DFT results

C<sub>4</sub>H<sub>5</sub>NO<sub>4</sub>S (#2) (ε<sub>biax</sub> = +4.5% in the (001) plane) was studied in r²SCAN+D3(BJ), where its energy difference ΔE with respect to the unstrained lattice equals 2.252 meV atom⁻¹ and its direction-averaged in-plane stress σ<sub>ip</sub> (positive for tension) equals 0.719 GPa. In6AlAs6P (R3m) (-3% biaxial strain in the (0001) plane) was studied in r2SCAN meta-GGA, where its energy difference ΔE with respect to the unstrained lattice equals 21.29 meV atom⁻¹ and its direction-averaged in-plane stress σ<sub>ip</sub> (positive for tension) equals -4.316 GPa. Within GGA-PBEsol, H6 Mg2 Ru1 (#225) ([111] axis strained uniaxially by -1%) is found to have an energy difference ΔE with respect to the unstrained lattice of 0.442 meV atom⁻¹ and an axial stress under uniaxial loading (tensile positive) of -1.413 GPa. Al1 In4 P4 Sb1 (#160) ([0001] axis strained uniaxially by +1%) was studied in r2SCAN meta-GGA, where its energy difference ΔE with respect to the unstrained lattice equals 0.906 meV atom⁻¹ and its axial stress under uniaxial loading (tensile positive) equals 1.116 GPa. Au4 Mg3 Nb1 (#123) (ε<sub>biax</sub> = +2% in the (001) plane) was studied in r2SCAN meta-GGA, where its energy difference ΔE with respect to the unstrained lattice equals 3.644 meV atom⁻¹ and its direction-averaged in-plane stress σ<sub>ip</sub> (positive for tension) equals 1.310 GPa. Au1 Cl3 (#14) (ε<sub>biax</sub> = +1% in the (001) plane) was studied in r²SCAN+D3(BJ), where its energy difference ΔE with respect to the unstrained lattice equals 0.103 meV atom⁻¹ and its direction-averaged in-plane stress σ<sub>ip</sub> (positive for tension) equals 0.148 GPa. Ni1 Rh1 V2 (#63) (+3% axial strain along [100] at fixed cross-section) was studied in r2SCAN meta-GGA (remark: doubtful), where its energy difference ΔE with respect to the unstrained lattice equals 9.670 meV atom⁻¹. Within GGA-PBEsol, Ga1 In7 P5 Sb3 (#160) (ε<sub>biax</sub> = -0.75% in the (0001) plane) is found to have an energy difference ΔE with respect to the unstrained lattice of 1.158 meV atom⁻¹ and a direction-averaged in-plane stress σ<sub>ip</sub> (positive for tension) of -0.892 GPa. Ag5 Al4 (#2) ([001] axis strained uniaxially by -0.75%) was studied in EAM (force field), where its energy difference ΔE with respect to the unstrained lattice equals 0.286 meV atom⁻¹ and its axial stress under uniaxial loading (tensile positive) equals -0.738 GPa. Within PET-OMAD-S (machine-learned potential), Ca1 O3 Pt1 (#63) (applied [100]–[010] shear of +1.5%) is found to have an energy difference ΔE with respect to the unstrained lattice of 0.644 meV atom⁻¹ and a σ<sub>shear</sub> of 1.202 GPa. Cd4 Hf3 O12 Sn1 (#2) ([001] axis strained uniaxially by -1.5%) was studied in PET-OMat-S (machine-learned potential), where its energy difference ΔE with respect to the unstrained lattice equals 2.155 meV atom⁻¹ and its axial stress under uniaxial loading (tensile positive) equals -3.652 GPa. Within PET-OMat-S (machine-learned potential), Ge7 Si2 Sn3 (#8) (ε<sub>biax</sub> = -1% in the (010) plane) is found to have an energy difference ΔE with respect to the unstrained lattice of 1.915 meV atom⁻¹ and a direction-averaged in-plane stress σ<sub>ip</sub> (positive for tension) of -1.146 GPa. C22H12S2 (P21) (+3% shear strain between [010] and [100]) was studied in SevenNet-0+D3(BJ) (machine-learned potential), where its energy difference ΔE with respect to the unstrained lattice equals 0.220 meV atom⁻¹ and its σ<sub>shear</sub> equals 0.234 GPa. Bi1 C3 Lu1 N6 (#146) (ε<sub>biax</sub> = -2% in the (0001) plane) was studied in PET-OMat-S (machine-learned potential), where its energy difference ΔE with respect to the unstrained lattice equals 3.184 meV atom⁻¹ and its direction-averaged in-plane stress σ<sub>ip</sub> (positive for tension) equals -1.566 GPa. Within r2SCAN meta-GGA, C40 CrSi<sub>2</sub> (ε<sub>biax</sub> = +0.75% in the (0001) plane) is found to have an energy difference ΔE with respect to the unstrained lattice of 1.868 meV atom⁻¹ and a direction-averaged in-plane stress σ<sub>ip</sub> (positive for tension) of 3.390 GPa. Al2 Ga4 P1 Sb5 (#146) (ε<sub>biax</sub> = -3% in the (10-10) plane) was studied in SevenNet-0 (machine-learned potential), where its energy difference ΔE with respect to the unstrained lattice equals 11.01 meV atom⁻¹ and its direction-averaged in-plane stress σ<sub>ip</sub> (positive for tension) equals -2.003 GPa. Al3 Ru2 (#139) (+1.5% axial strain along [100] at fixed cross-section) was studied in r²SCAN-L, where its energy difference ΔE with respect to the unstrained lattice equals 3.076 meV atom⁻¹ and its axial stress under uniaxial loading (tensile positive) equals 4.792 GPa. Within GGA-PBEsol, Ag3PSe4 (Pmn21) (+1.6% biaxial strain in the (100) plane, other dimensions held) is found to have an energy difference ΔE with respect to the unstrained lattice of 3.905 meV atom⁻¹ and a direction-averaged in-plane stress σ<sub>ip</sub> (positive for tension) of 1.669 GPa. Rb2 S4 Se1 Te1 (#1) ([001] axis strained uniaxially by -1.2%) was studied in GGA-PBEsol, where its energy difference ΔE with respect to the unstrained lattice equals 0.193 meV atom⁻¹ and its axial stress under uniaxial loading (tensile positive) equals -0.173 GPa. C2 Mg1 (#136) (ε<sub>biax</sub> = -0.75% in the (110) plane) was studied in PET-MAD-S 1.6 (machine-learned potential), where its energy difference ΔE with respect to the unstrained lattice equals 0.935 meV atom⁻¹ and its direction-averaged in-plane stress σ<sub>ip</sub> (positive for tension) equals -1.583 GPa. Cl2 Pt1 S1 (#2) (ε<sub>biax</sub> = +1.2% in the (100) plane) was studied in vdW-DF-C09, where its energy difference ΔE with respect to the unstrained lattice equals 0.796 meV atom⁻¹ and its direction-averaged in-plane stress σ<sub>ip</sub> (positive for tension) equals 0.521 GPa. Within SevenNet-l3i5+D3(BJ) (machine-learned potential), Ge1 O4 Si1 (#43) (+3% axial strain along [001] at fixed cross-section) is found to have an energy difference ΔE with respect to the unstrained lattice of 5.657 meV atom⁻¹ and an axial stress under uniaxial loading (tensile positive) of 4.002 GPa. paramelaconite (Cu<sub>4</sub>O<sub>3</sub>) (ε<sub>biax</sub> = -0.8% in the (110) plane) was studied in CHGNet 0.3.0 (machine-learned potential), where its energy difference ΔE with respect to the unstrained lattice equals 0.306 meV atom⁻¹ and its direction-averaged in-plane stress σ<sub>ip</sub> (positive for tension) equals -0.497 GPa. Within PET-OMat-S (machine-learned potential), Ag1 Al1 S2 (#156) (applied [1-100]–[0001] shear of +3%) is found to have an energy difference ΔE with respect to the unstrained lattice of 0.908 meV atom⁻¹ and a σ<sub>shear</sub> of 0.550 GPa. Within CHGNet 0.3.0 (machine-learned potential), Au1 Fe1 Ni2 (#166) (ε<sub>biax</sub> = -0.75% in the (0001) plane) is found to have an energy difference ΔE with respect to the unstrained lattice of 1.157 meV atom⁻¹ and a direction-averaged in-plane stress σ<sub>ip</sub> (positive for tension) of -1.929 GPa. Cd3STe2 (Imm2) (-2% biaxial strain in the (001) plane) was studied in SevenNet-l3i5 (machine-learned potential), where its energy difference ΔE with respect to the unstrained lattice equals 3.000 meV atom⁻¹ and its direction-averaged in-plane stress σ<sub>ip</sub> (positive for tension) equals -0.742 GPa. Ca1 O6 P1 Pd1 (#149) ((0001) biaxial strain, ε<sub>∥</sub> = -3.6%, ε<sub>⊥</sub> = 0) was studied in PET-OMat-S (machine-learned potential), where its energy difference ΔE with respect to the unstrained lattice equals 39.12 meV atom⁻¹ and its direction-averaged in-plane stress σ<sub>ip</sub> (positive for tension) equals -16.11 GPa. Within GGA-PBEsol, CaTcF6 (R-3) (-1% biaxial strain in the (0001) plane) is found to have an energy difference ΔE with respect to the unstrained lattice of 0.589 meV atom⁻¹ and a direction-averaged in-plane stress σ<sub>ip</sub> (positive for tension) of -0.402 GPa. Ti4W5 (I4/mmm) (+3.6% uniaxial strain along [100]) was studied in PET-MAD-S 1.6 (machine-learned potential), where its energy difference ΔE with respect to the unstrained lattice equals 5.502 meV atom⁻¹ and its axial stress under uniaxial loading (tensile positive) equals 3.399 GPa. As2 Bi1 La4 Sb1 (#10) ([100] axis strained uniaxially by +2.4%) was studied in PET-OMAD-S (machine-learned potential), where its energy difference ΔE with respect to the unstrained lattice equals 2.391 meV atom⁻¹ and its axial stress under uniaxial loading (tensile positive) equals 1.038 GPa. Within PET-OMAD-S (machine-learned potential), Cs2NbI6 (Fm-3m) (+2.4% biaxial strain in the (110) plane) is found to have an energy difference ΔE with respect to the unstrained lattice of 3.126 meV atom⁻¹ and a direction-averaged in-plane stress σ<sub>ip</sub> (positive for tension) of 0.506 GPa. Within vdW-DF3-opt1, Pt3 S1 Se5 (#157) ([11-20] axis strained uniaxially by +1.5%) is found to have an energy difference ΔE with respect to the unstrained lattice of 1.602 meV atom⁻¹ and an axial stress under uniaxial loading (tensile positive) of 1.915 GPa.